Formula & Symmetry & Functional & Result \\
\hline
LiZn2InS4 & I-42m & r2SCAN & Zn 3d orbital occupancy per atom 10; occupied Zn 3d band center relative to the valence band maximum -5.85 eV; In 5s orbital occupancy per atom 0.9; occupied In 5s band center relative to the valence band maximum -6.23 eV; In 5p orbital occupancy per atom 1.6; S 3p orbital occupancy per atom 5.1 \\
Ga2Ti & I41/amd & r2SCAN & Ti 3d orbital occupancy per atom 3.0; Ti 3d-band center vs. E_F (occupied states) -1.89 eV; Ga 4s orbital occupancy per atom 1.0; Ga 4s-band center vs. E_F (occupied states) -6.93 eV; Ga 4p orbital occupancy per atom 2.2; Ga 4p-band center vs. E_F (occupied states) -4.00 eV \\